Calculated properties

Formula	Symmetry	Case	Method	Remark	Result
SiMeCl3 adsorbed on Si(111), with one H on each top Si atom	-	coverage 0.87 per nm², intact	HSE06-D3//r2SCAN+rVV10	not checked against measurements	E_ads (negative for stable adsorption) -0.41 eV
In(OH)2(H2O)-OZn(OH)(H2O)2 dissolved in water	-	before any attack on the bond shown by the dash	ωB97M-V/SMD//B3LYP-D4	-	In-O Wiberg bond order (bond to the leaving group) 0.43; IAO net charge q(In) of the central atom 1.64 e; IAO partial charge of the leaving oxygen atom -1.03 e; HOMO energy -10.295 eV; LUMO energy (may be a diffuse state) 0.027 eV
CCHCHCHCC/Pt(111)	-	-	RPBE//rev-vdW-DF2	the same calculation in rev-vdW-DF2 missed its lab check	E_f (vs. CH4(g), H2(g)) 8.70 eV
amorphous InGaZnO_x (In/Ga/Zn molar ratio 5/1/6)	-	In atom (with a share of the trapped electrons; neighbours O at 2.06, 2.17, 2.35 and 2.48 Å; nearest metal In at 2.73 Å; 4.89 Å from the defect) at interstitial H (charge -1; as a hydroxyl; nearest metals Zn at 2.6 Å, In at 2.7 Å, Ga at 2.8 Å, Zn at 2.8 Å and In at 2.8 Å)	LAK on r2SCAN geometries	such values missed their lab check, which had only other elements; a learned potential made the glass; it may ionize in a larger cell; metals trap two of the electrons, and in HSE06 such forms are almost never as stable as charge +1	C_Q(¹¹⁵In) -393 MHz; asymmetry parameter of the nuclear quadrupole interaction 0.70
a-SiO2 with 4.1 F atoms/nm²	-	etch step (*O)SiF3 + COF2(g) → *OCOF + SiF4(g) (COF2 breaking the last Si-O back bond; once the site has reacted with 2 HF), at the Si that starts bonded to F at 1.56, F at 1.57, F at 1.57 and O at 1.60 Å, whose 1.60 Å bond breaks, 1.45 nm² cell	RPBE//r2SCAN+rVV10	not checked against measurements; one patch of a glass that a learned potential made; one site of one small amorphous model; the surface is metastable, as it has a lower form	energy of adsorption before reaction (negative = favourable) -0.06 eV; reaction energy from separated reactants to separated products 0.06 eV; net energy change from separated reactants to separated products at the best site located -0.47 eV; energy of the adsorbed products relative to the separated reactants 0.27 eV
the aqueous cleavage of the Si-N bond of Si(NHSiH3)3-NH2 (a cluster model of silicon nitride) by HO2⁻ (keeping its O-O bond)	-	3 further explicit waters, etchant at 1 mol/L, associative path	ωB97M-V/SMD//B3LYP-D4	this method missed its lab check; ωB97M-V's Si-N barriers are far below those from measured etch rates	Gibbs free energy barrier at 25 °C (largest rise from the reactants or any preceding minimum) 44.4 kJ/mol; log10 k (Eyring, per bond, k in s⁻¹, 25 °C, 1 M etchant) 5.0; Eyring log(k2/M⁻¹ s⁻¹) per bond at 25 °C and infinite dilution 5.0
O-vacancy defect near the interface of an amorphous HfO2 film on amorphous Al2O3	-	1.9 Å into the amorphous HfO2 from interface 1	HISS	one site in one model; a metastable level in HSE06; the glass itself may hold the carrier; the defect moves or rebonds away from this site; a lower structure may be missing; the same calculation in HSE06 missed its lab check	E(+2/+1) − EV, with EV of amorphous HfO2 6.25 eV
amorphous Ga-Zn oxide (Ga:Zn = 1:5)	-	Zn atom (bonded to 3 O; to 4 O without the defect; 2.50 Å from the defect) at interstitial H (charge -1; as a hydroxyl; nearest metals Zn at 2.2 Å, Zn at 2.3 Å, Zn at 2.3 Å, Zn at 2.4 Å and Zn at 2.5 Å)	DFT (r2SCAN)	not checked against measurements; a learned potential made the glass; it may ionize in a larger cell; metals trap two of the electrons, and in HSE06 such forms are almost never as stable as charge +1; without the cell's charged background, about 0.2 eV higher per unit of positive charge; with the core hole its sign may differ	initial-state Zn 1s core-level shift (CLS) from the mean Zn binding energy in the defect-free film 0.11 eV; defect-induced initial-state shift in the Zn 1s binding energy of the same atom -0.09 eV
clean (111)B surface of GaAs with 2×2 reconstruction	-	neutral Se atom on As's site, 1.66 nm² cell	HSE06-D3(BJ)//r2SCAN+rVV10	r2SCAN+rVV10 missed its lab check; includes a rearrangement of the surface; its electronic state is in doubt	seg. energy (5th → 3rd atomic plane, negative if the 3rd is preferred) -0.19 eV
PdSi (palladium monosilicide)	Pnma	freestanding 0.17 nm thick membrane with (010) surface orientation, made, 1 atomic layer	DFT (r2SCAN)	not checked against measurements; as cut, the layer is separate chains rather than a bonded sheet; partly reconstructed from the ideal cut	energy ΔE above the bulk crystalline phase (T = 0 K) 1.740 eV per atom; energy relative to bulk, normalised to the nominal surface area (T = 0 K) 1.63 J/m2
PtAl2 (platinum dialuminide)	Fm-3m	vacancy-mediated sodium diffusion, on Al's site, paired with a vacancy of Al, rich limits set by the pure elements or spontaneous vacancies, ignoring other compounds	DFT (r2SCAN)	this method missed its lab check; diffusion in real samples may be far faster	activation energy for diffusion including vacancy formation in the platinum-rich limit 1.69 eV; activation energy for diffusion including vacancy formation in the aluminum-rich limit 3.14 eV
GaN in the flat-layer P6_3/mmc-type hexagonal structure (planarity imposed), 33.3% of cation sites occupied by Gd	-	clamped to the wurtzite phase's (0001) plane at -2% biaxial strain, one quasi-random Ga32Gd16N48 cell	DFT-PBEsol	not checked against measurements	relative energy (wurtzite film = 0) 384.8 meV per formula unit
hydroxylated monoclinic ZrO2(001), with 7.5 bridging OH per nm², after replacing 7.5 OH per nm² by F	-	reaction OH(surface) + HF(g) → F(surface) + H2O(g), 1.07 nm² cell	HSE06//r2SCAN+rVV10	not checked against measurements	ΔEr averaged over coverage from 0 to this value -0.44 eV; mean ΔE_rxn from 5.6 nm⁻² up to this coverage -0.40 eV
β-Ga2O3	C2/m	Fe on Ga's site next to Mg on Ga's site, charge -1, spin 5/2, on the Ga site with 6 O at a mean 2.00 Å and the Ga site with 6 O at a mean 2.00 Å, about C1 symmetry, nucleus: Fe with 6 O at 1.89 to 2.17 Å, part of the defect and with the most spin	hybrid DFT (HSE06)	transition-metal guests' couplings missed their lab check; the orbital term is left out, and may be large	smallest-magnitude eigenvalue of the iron-57 hyperfine A-tensor -20.7 MHz; principal value of A(⁵⁷Fe) with the middle absolute value -20.9 MHz; largest-magnitude principal value of the ⁵⁷Fe hyperfine tensor -20.9 MHz; core spin-polarisation part of the isotropic HFCC a_iso of ⁵⁷Fe -29.9 MHz
an O vacancy in amorphous Ga-Sn oxide (Ga:Sn = 1:1)	-	-	HSE06 (relaxed in HSE06)	a learned potential made the glass; not checked against measurements	σ over sites of the lowest single-hop barrier for vacancy migration, charge +2 0.37 eV
(10-10) surface of β-Si3N4 bearing 4.5 NH2 and 4.5 NH per square nanometer	-	band of the antisymmetric C-H stretch of CH3 bonded to Si (6 modes per cell) at the reacting site after the step N-H* + SiMe3(NMe2) → N-SiMe3* + HNMe2, 1.3 nm² cell	rev-vdW-DF2	not checked against measurements; the product may have lower forms	infrared band strength per cell for out-of-plane polarisation 23 km/mol
rutile titanium dioxide	-	chromium incorporated on the titanium sublattice (CrTi), net spin 1 μB at charge +1 and 2 μB at charge 0	DFT (r2SCAN)	depends on the cell's size; this method missed its lab check	(0/+) thermodynamic transition level above the valence band edge 0.53 eV; (0/+) thermodynamic transition level below the conduction band edge 1.69 eV
zinc-blende SiGe	F-43m	Mn on Si's site, an ordered alloy, charge 0, spin 3/2, about C3v symmetry, nucleus: Si with 4 Ge at 2.40 Å, 7.84 Å from the atom with the most spin, mean of 6 alike	hybrid DFT (HSE06)	may be spin-contaminated; sensitive to the k-mesh	∫(ρ↑ − ρ↓) dV over the atom's Voronoi cell -0.013 electrons; integrated p spin density inside the atomic PAW sphere -0.006 electrons
a-Ga-Zn-O (cation ratio Ga:Zn = 2:1)	-	11 O atoms (those within 4 Å of the defect) at interstitial H (charge -1; as H on metal; nearest metals Zn at 1.7 Å, Zn at 1.7 Å, Ga at 2.5 Å, Ga at 3.1 Å and Ga at 3.3 Å)	DFT (r2SCAN)	not checked against measurements; a learned potential made the glass; usually not the lowest form at this charge; includes a lasting rearrangement of the glass; without the cell's charged background, about 0.2 eV higher per unit of positive charge	average defect-induced change in the initial-state O 1s binding energy of the same atoms -0.05 eV
MoP (molybdenum phosphide)	P-6m2	iron interstitial defect (Fe(i))	DFT (r2SCAN)	not checked against measurements	solution energy of Fe relative to bulk Fe 3.58 eV
amorphous InGaZnO_x (In/Ga/Zn molar ratio 3/2/1)	-	H atom (neighbours In at 1.85 Å (which has 5 O), In at 1.89 Å (5 O); nearest O at 2.43 and 2.45 Å) at interstitial H (charge -1; as H on metal; nearest metals In at 1.9 Å, In at 1.9 Å, Zn at 2.3 Å, In at 2.7 Å and Ga at 3.3 Å)	HSE06 on r2SCAN geometries	such values missed their lab check, which had only other elements; a learned potential made the glass; usually not the lowest form at this charge	²H quadrupole coupling constant C_Q 0.049 MHz; asymmetry parameter of the nuclear quadrupole interaction 0.67
ferroelectric orthorhombic hafnium oxide	-	complex of carbon incorporated on the oxygen sublattice and yttrium incorporated on the hafnium sublattice (CO–YHf), charge 0, at a 4-fold site of O, C1 symmetry, local vibrational mode: the only one, mainly a stretch of O-C	RPBE at r2SCAN's lattice	its lab check passed, but had no case like this	vibrational frequency in the harmonic approximation 883 cm⁻¹
amorphous Zr2Al2O7 network	-	one Ar atom, at one cell's lowest site, centred 2.23 Å from the nearest atom of the undisturbed glass, closest contact Ar to O 2.58 Å	r2SCAN on r2SCAN+rVV10 geometries	not checked against measurements; a learned potential made the glass; bonds of the glass change	incorporation energy E_inc (free-gas reference, negative means bound) 1.62 eV
Ni adatom on freestanding monolayer 2H-MoS2 under 2% biaxial tensile strain	-	-	rev-vdW-DF2	-	q at EF = E_VBM + Eg/2 0.00 e